Calculated properties

| compound | symmetry | system | method | remark | result |
|---|---|---|---|---|---|
| Rb1 Te1 | Pbam | Sr-for-Rb substitution (Sr_Rb), site fraction 1/16 | HSE06 | - | ΔE_sub -0.07 eV |
| Cr1 Cu1 S2 | R3m | - | PBEsol | - | heat of formation -0.53 eV/atom |
| Hf4 N5 Ti1 | I4/m | (110)-oriented surface, film 14.9 angstroms in thickness | r2SCAN | - | E_surf 2.45 J m-2 |
| Ru2Ge3 | I4/mmm | - | r2SCAN | - | total magnetic moment per atom 0.26 μB per atom |
| Cu2 P2 U1 | P-3m1 | (11-20)-oriented surface, film 3.8 angstroms in thickness | LDA | doubtful: it includes the strain energy of another functional's geometry | E_surf 1.47 J m-2 |
| Cd1 Mg2 S4 Zn1 | Cm | (010)-oriented surface, film 9.9 angstroms in thickness | PBEsol | - | E_surf 0.50 J m-2 |
| 4H-CdBr₂ | - | - | r2SCAN+D3(BJ) | - | average electron effective mass 0.29 m_e |
| N2 O1 Zr2 | C2/m | - | HSE06 | - | heat of formation -2.20 eV/atom |
| H1 Na2 P1 Zn1 | P2₁/m | - | LDA | - | theoretical minimum vertical band gap 1.478 eV |
| CaP2N4 | Cc | - | HSE06 | - | theoretical largest gap near EF 5.018 eV; theoretical energy of the lowest unoccupied state relative to the highest occupied state 5.018 eV |
| As4 Rh4 Se1 Te3 | R3 | - | PBEsol | - | heat of formation -0.54 eV/atom |
| Ca1 Pb2 Sr1 Te4 | P2/m | - | HSE06 | - | theoretical largest gap near EF 2.077 eV; theoretical energy of the lowest unoccupied state relative to the highest occupied state 2.077 eV |